Simulation summary

With DFT (r2SCAN), we obtain for EuCuIn4 (No. 63) a states at the Fermi level per eV per atom of its element (Eu 5d) of 0.38, a states at the Fermi level per eV per atom of its element (Eu 4f) of 0.34, a states at the Fermi level per eV per atom of its element (Cu 3d) of 0.070, a states at the Fermi level per eV per atom of its element (In 5s) of 0.078 and a states at the Fermi level per eV per atom of its element (In 5p) of 0.22.

Calculations on La2IrGe3 (No. 69) with DFT (r2SCAN) yield a states at the Fermi level per eV per atom of its element (La 5d) of 0.40, a states at the Fermi level per eV per atom of its element (La 4f) of 0.044, a states at the Fermi level per eV per atom of its element (Ir 5d) of 0.25, a states at the Fermi level per eV per atom of its element (Ge 4s) of 0.006 and a states at the Fermi level per eV per atom of its element (Ge 4p) of 0.19.

With DFT (r2SCAN), we obtain for TaW14Mo (No. 65) a states at the Fermi level per eV per atom of its element (Ta 5d) of 0.25, a states at the Fermi level per eV per atom of its element (W 5d) of 0.29 and a states at the Fermi level per eV per atom of its element (Mo 4d) of 0.33.

Calculations on Sr3Ag4Sn7 (No. 12) with DFT (r2SCAN) yield a states at the Fermi level per eV per atom of its element (Sr 4d) of 0.30, a states at the Fermi level per eV per atom of its element (Ag 4d) of 0.062, a states at the Fermi level per eV per atom of its element (Sn 5s) of 0.068 and a states at the Fermi level per eV per atom of its element (Sn 5p) of 0.41.

With DFT (r2SCAN), we obtain for ScZrPt2 (Cmcm) a states at the Fermi level per eV per atom of its element (Sc 3d) of 0.49, a states at the Fermi level per eV per atom of its element (Zr 4d) of 0.73 and a states at the Fermi level per eV per atom of its element (Pt 5d) of 0.17.

Calculations on GdFeB4 (Pbam) with DFT (r2SCAN) yield a states at the Fermi level per eV per atom of its element (Gd 5d) of 0.13, a states at the Fermi level per eV per atom of its element (Gd 4f) of 0.028, a states at the Fermi level per eV per atom of its element (Fe 3d) of 0.62 and a states at the Fermi level per eV per atom of its element (B 2p) of 0.084.

Calculations on SrFePdP (No. 129) with DFT (r2SCAN) yield a states at the Fermi level per eV per atom of its element (Sr 4d) of 0.25, a states at the Fermi level per eV per atom of its element (Fe 3d) of 0.55, a states at the Fermi level per eV per atom of its element (Pd 4d) of 0.22 and a states at the Fermi level per eV per atom of its element (P 3p) of 0.069.

With DFT (r2SCAN), we obtain for Cu3Mn4S8 (No. 8) a states at the Fermi level per eV per atom of its element (Cu 3d) of 0.26, a states at the Fermi level per eV per atom of its element (Mn 3d) of 0.14 and a states at the Fermi level per eV per atom of its element (S 3p) of 0.25.

With DFT (r2SCAN), we obtain for CaSc4O6 (Cmcm) a states at the Fermi level per eV per atom of its element (Ca 3d) of 0.071, a states at the Fermi level per eV per atom of its element (Sc 3d) of 0.76 and a states at the Fermi level per eV per atom of its element (O 2p) of 0.055.

Calculations on Sc2Ga3Sn3 (No. 47) with DFT (r2SCAN) yield a states at the Fermi level per eV per atom of its element (Sc 3d) of 0.58, a states at the Fermi level per eV per atom of its element (Ga 4s) of 0.094, a states at the Fermi level per eV per atom of its element (Ga 4p) of 0.25, a states at the Fermi level per eV per atom of its element (Sn 5s) of 0.082 and a states at the Fermi level per eV per atom of its element (Sn 5p) of 0.27.

Calculations on Ho3Ir (Pnma) with DFT (r2SCAN) yield a states at the Fermi level per eV per atom of its element (Ho 5d) of 0.90 and a states at the Fermi level per eV per atom of its element (Ir 5d) of 0.24.

Calculations on La2Sc2Si2O (I4/mmm) with DFT (r2SCAN) yield a states at the Fermi level per eV per atom of its element (La 5d) of 0.45, a states at the Fermi level per eV per atom of its element (La 4f) of 0.075, a states at the Fermi level per eV per atom of its element (Sc 3d) of 0.65, a states at the Fermi level per eV per atom of its element (Si 3p) of 0.15 and a states at the Fermi level per eV per atom of its element (O 2p) of 0.028.

Calculations on YMg6Ag4 (No. 187) with DFT (r2SCAN) yield a states at the Fermi level per eV per atom of its element (Y 4d) of 1.76 and a states at the Fermi level per eV per atom of its element (Ag 4d) of 0.035.

With DFT (r2SCAN), we obtain for CaEuCu2Sb2 (P-3m1) a states at the Fermi level per eV per atom of its element (Ca 3d) of 0.050, a states at the Fermi level per eV per atom of its element (Eu 5d) of 0.26, a states at the Fermi level per eV per atom of its element (Eu 4f) of 0.29, a states at the Fermi level per eV per atom of its element (Cu 3d) of 0.021, a states at the Fermi level per eV per atom of its element (Sb 5s) of 0.003 and a states at the Fermi level per eV per atom of its element (Sb 5p) of 0.064.

Calculations on CeRuSiH (No. 129) with DFT (r2SCAN) yield a states at the Fermi level per eV per atom of its element (Ce 5d) of 0.39, a states at the Fermi level per eV per atom of its element (Ce 4f) of 0.95, a states at the Fermi level per eV per atom of its element (Ru 4d) of 0.33, a states at the Fermi level per eV per atom of its element (Si 3p) of 0.19 and a states at the Fermi level per eV per atom of its element (H 1s) of 0.017.

With DFT (r2SCAN), we obtain for MgRhPtAl (No. 216) a states at the Fermi level per eV per atom of its element (Rh 4d) of 0.77, a states at the Fermi level per eV per atom of its element (Pt 5d) of 0.32 and a states at the Fermi level per eV per atom of its element (Al 3p) of 0.36.